Simulation summary

Formula  Case  Theory  Remark  Result
amorphous Al2O3 on an amorphous In3GaZn2O8 substrate  O vacancy with added S (charge 0; 0.4 Å into the amorphous Al2O3 from the interface; nearest its centre are S at 0.0 Å, Al at 2.3 Å and Al at 2.4 Å) in a stack  PBEsol on HSE06 geometries  atoms' shifts narrowly missed their lab check; one small model of the interface; includes a wider rearrangement of the stack  initial-state In 3d core-level shift (CLS) in binding energy due to the defect for a single atom at 3.2 Å from its centre (lower in value of 2 inequivalent sites there) 0.17 eV; defect-induced In 3d BE shift without final-state effects (one atom 3.2 Å from the defect center, higher signed value of the 2 site types there) 0.33 eV
Al2O3 on arsenic-terminated (001) In0.5Ga0.5As  As on Ga's site with added H (charge +1; 8.8 Å into the In0.5Ga0.5As from the interface; nearest its centre are As at 1.0 Å, H at 1.0 Å and As at 2.5 Å) in a stack  PBEsol on HSE06 geometries  atoms' shifts narrowly missed their lab check; one small model of the interface; the alloy is an ordered stand-in  defect-induced initial-state In 3d core-level shift for one atom 4.9 Å from the defect center 0.16 eV; defect-induced initial-state Ga 2p core-level shift for one atom 5.0 Å from the defect center 0.17 eV
model 2 of the amorphous SiO2/amorphous InGaZnO4 heterostructure  O vacancy with added H (charge +1; 1.0 Å into the amorphous InGaZnO4 from the interface; nearest its centre are H at 0.0 Å, In at 1.9 Å and In at 2.1 Å) in a stack  PBEsol on HSE06 geometries  atoms' shifts narrowly missed their lab check; one small model of the interface; includes a wider rearrangement of the stack  defect-induced initial-state In 3d core-level shift for one atom 1.9 Å from the defect center 0.55 eV; defect-induced initial-state In 3d core-level shift for one atom 2.1 Å from the defect center 0.99 eV; defect-induced initial-state O 1s core-level shift for one atom 2.5 Å from the defect center 0.22 eV; defect-induced initial-state O 1s core-level shift for one atom 2.6 Å from the defect center 2.40 eV; defect-induced initial-state Si 2p core-level shift for one atom 2.8 Å from the defect center 0.70 eV; defect-induced O 1s BE shift without final-state effects (one atom 2.8 Å from the defect center, 3rd highest signed value of the 3 site types there) 0.29 eV
amorphous HfO2 on an amorphous InGaZnO4 substrate  O vacancy (charge 0; 2.4 Å into the amorphous InGaZnO4 from the interface; nearest its centre are In at 1.8 Å, In at 2.4 Å and O at 2.5 Å) in a stack  PBEsol on HSE06 geometries  atoms' shifts narrowly missed their lab check; one small model of the interface; includes a wider rearrangement of the stack; atoms move off their sites  defect-induced initial-state In 3d core-level shift for one atom 1.8 Å from the defect center -0.02 eV; defect-induced initial-state In 3d core-level shift for one atom 2.4 Å from the defect center 0.19 eV; defect-induced initial-state O 1s core-level shift for one atom 2.5 Å from the defect center 0.42 eV; defect-induced initial-state O 1s core-level shift for one atom 2.8 Å from the defect center 0.04 eV; defect-induced initial-state O 1s core-level shift for one atom 2.9 Å from the defect center -0.13 eV; defect-induced initial-state O 1s core-level shift for one atom 3.0 Å from the defect center 0.12 eV
amorphous HfO2 on an amorphous In3GaZn2O8 substrate  O vacancy with added 2 H (charge +2; 1.3 Å into the amorphous In3GaZn2O8 from the interface; nearest its centre are In at 0.5 Å, O at 1.8 Å and O at 1.9 Å) in a stack  PBEsol on HSE06 geometries  atoms' shifts narrowly missed their lab check; one small model of the interface  defect-induced initial-state In 3d core-level shift for one atom 0.5 Å from the defect center 0.54 eV; defect-induced initial-state O 1s core-level shift for one atom 1.8 Å from the defect center 0.61 eV; defect-induced initial-state O 1s core-level shift for one atom 1.9 Å from the defect center 0.36 eV; defect-induced initial-state O 1s core-level shift for one atom 2.4 Å from the defect center 0.20 eV; defect-induced initial-state Ga 2p core-level shift for one atom 3.1 Å from the defect center 0.53 eV; defect-induced initial-state Zn 2p core-level shift for one atom 3.4 Å from the defect center 0.48 eV
amorphous Al2O3 on bixbyite In2O3(001)  Hf on In's site with added H (charge +2; 3.6 Å into the bixbyite In2O3 from the interface; nearest its centre are H at 1.5 Å, Hf at 1.5 Å and O at 1.8 Å) in a stack  PBEsol on HSE06 geometries  atoms' shifts narrowly missed their lab check; one small model of the interface  defect-induced initial-state In 3d core-level shift for one atom 3.8 Å from the defect center 0.58 eV; defect-induced initial-state In 3d core-level shift for one atom 3.9 Å from the defect center 0.66 eV; defect-induced initial-state O 1s core-level shift for one atom 4.9 Å from the defect center 0.57 eV; defect-induced initial-state O 1s core-level shift for one atom 5.0 Å from the defect center 0.71 eV